Computed values

crystal	case	functional	remark	result
Si–N bond cleavage in the silicon nitride cluster model SiH(OH)2-NHSiH3 by HF with HCl in aqueous solution	3 more waters included explicitly, 1 mol dm⁻³ etchant with its components already associated, proceeds associatively	DLPNO-CCSD(T)/CBS//B3LYP-D4 plus ωB97M-V/SMD solvation	this method missed its lab check; ωB97M-V's Si-N barriers are far below those from measured etch rates	ΔG‡ at 25 °C (maximum rise in G from the reactants or any prior minimum) 25.0 kJ/mol; common logarithm of the transition-state theory (TST) rate per bond per second with 1 molar pre-associated etchant at 25 °C 8.4
breaking of the Si-N bond of Si(OSiH3)2(NH2)-NHSiH3 by HF together with H3PO4 in water (silicon oxynitride cluster model)	3 more waters included explicitly, 1 mol dm⁻³ etchant with its components already associated, proceeds associatively	ωB97M-V/SMD//B3LYP-D4	this method missed its lab check; probably overstates the barrier, as another protonated group would leave first; ωB97M-V's Si-N barriers are far below those from measured etch rates	ΔG‡ at 25 °C (maximum rise in G from the reactants or any prior minimum) 71.3 kJ/mol; common logarithm of the transition-state theory (TST) rate per bond per second with 1 molar pre-associated etchant at 25 °C 0.3
Si-O bond breaking by H2O in the water-solvated Si(OH)2F-OSi(OH)3 cluster model of SiO2	1 further explicit water, in pure water, an alternative to the lowest path found, associative path	DLPNO-CCSD(T)/CBS//B3LYP-D4 plus ωB97M-V/SMD solvation	this method missed its lab check	ΔG‡ at 25 °C (maximum rise in G from the reactants or any prior minimum) 92.6 kJ/mol
Sc-O bond scission of Sc(OH)2(H2O)-OSi(OH)3 by water in aqueous solution, as a cluster model of Sc silicate	+3 explicit H2O, pure H2O, hydrolysis	r2SCAN-D4/SMD//B3LYP-D4	this method missed its lab check; the metal has fewer neighbors than in many solids, so may react far more easily than its film; the metal may hold too few waters; ωB97M-V's barriers on metals are below measured ones; forms with a further bridge, which can be much lower, were left out	ΔG‡ at 25 °C (maximum rise in G from the reactants or any prior minimum) 47.3 kJ/mol; decadic logarithm of the Eyring–Polanyi rate per bond in s⁻¹ at 25 °C in neat water 4.5
the aqueous cleavage of the Ge-O bond of Ge(OH)3-OSiH3 (a cluster model of SiGe's oxide) by H3PO4	no further explicit waters, etchant at 1 mol/L, an alternative to the lowest path found, associative path	LC-ωPBE-D3(BJ)/SMD//B3LYP-D4	this method missed its lab check	ΔG‡ at 25 °C (maximum rise in G from the reactants or any prior minimum) 51.1 kJ/mol
the aqueous cleavage of the Si-N bond of SiF3-NHCH3 (a cluster model of SiCN) by H3PO4	3 further explicit waters, etchant at 1 mol/L, associative path	r2SCAN-D4/SMD//B3LYP-D4	this method missed its lab check; ωB97M-V's Si-N barriers are far below those from measured etch rates	ΔG‡ at 25 °C (maximum rise in G from the reactants or any prior minimum) 64.0 kJ/mol; log10 of the pseudo-first-order Eyring rate constant per bond in s⁻¹ at 25 °C and 1 mol/L etchant 1.6
the aqueous cleavage of the In-N bond of InCl2(H2O)-NHIn(OH)2(H2O) (a cluster model of InN) by HF2⁻	3 further explicit waters, etchant at 1 mol/L, a path on which the metal first binds the new group	ωB97M-V/C-PCM//B3LYP-D4	this method missed its lab check; the metal has fewer neighbors than in many solids, so may react far more easily than its film; the metal may hold too few waters; ωB97M-V's barriers on metals are below measured ones; forms with a further bridge, which can be much lower, were left out	Gibbs free energy barrier at 25 °C (largest rise from the reactants or any preceding minimum, including off-path minima) 72.3 kJ/mol; log10 of the pseudo-first-order Eyring rate constant per bond in s⁻¹ at 25 °C and 1 mol/L etchant 0.1
the aqueous oxidation of the Ge-Si bond of GeH3-SiH3 (a cluster model of SiGe) by H2O2 with NH3	3 further explicit waters, etchant at 1 mol/L, its parts already together, an alternative to the lowest path found, one-step oxidation	LC-ωPBE-D3(BJ)/SMD//B3LYP-D4	this method missed its lab check; ωB97M-V's barriers for Ge and SiGe are far above those from measured etch rates	ΔG‡ at 25 °C (maximum rise in G from the reactants or any prior minimum) 108.4 kJ/mol
the aqueous cleavage of the Si-O bond of Si(OH)2F-OH by water (helped by H3PO4)	3 further explicit waters, etchant at 1 mol/L, associative path	ωB97M-V/C-PCM//B3LYP-D4	this method missed its lab check	ΔG‡ at 25 °C (maximum rise in G from the reactants or any prior minimum) 62.8 kJ/mol; log10 of the pseudo-first-order Eyring rate constant per bond in s⁻¹ at 25 °C and 1 mol/L etchant 1.8
aqueous cleavage of the Si-O bond of Si(CH2OH)(OH)2-OSiH3 (a cluster model of a low-k film or a silane's monolayer) by acid hydrolysis with H3O⁺	3 extra explicit H2O, [etchant] = 1 M, associative pathway	ωB97M-V/SMD//B3LYP-D4	this method missed its lab check; probably too high, as the hydronium must stay beside the bond	ΔG‡ at 25 °C (maximum rise in G from the reactants or any prior minimum) 79.9 kJ/mol; log10 of the pseudo-first-order Eyring rate constant per bond in s⁻¹ at 25 °C and 1 mol/L etchant -1.2; log_10 of the second-order transition-state theory rate constant per bond in M⁻¹ s⁻¹ (25 °C, dilute limit) -1.2
the aqueous cleavage of the Si-N bond of SiH-NH at a corner of the cage Si4(NH)6, whose other corners bear H (a cluster model of silicon nitride) by water (helped by H3PO4)	3 further explicit waters, etchant at 1 mol/L, associative path	ωB97M-V/C-PCM//B3LYP-D4	this method missed its lab check; rough, as its top isn't a saddle; ωB97M-V's Si-N barriers are far below those from measured etch rates	ΔG‡ at 25 °C (maximum rise in G from the reactants or any prior minimum) 19.0 kJ/mol; log10 of the pseudo-first-order Eyring rate constant per bond in s⁻¹ at 25 °C and 1 mol/L etchant 9.5
aqueous-phase oxidation by the HO2⁻ anion of the Ge–H bond in SiGe modeled as a Ge(SiH3)2(OH)–H cluster	3 addl. explicit H2O, 1 M etchant, alt. path (not lowest found), stepwise oxidation	r2SCAN-D4/SMD//B3LYP-D4	this method missed its lab check; rough, as a constrained structure stands in for a saddle; ωB97M-V's barriers for Ge and SiGe are far above those from measured etch rates	ΔG‡ at 25 °C (maximum rise in G from the reactants or any prior minimum) 72.1 kJ/mol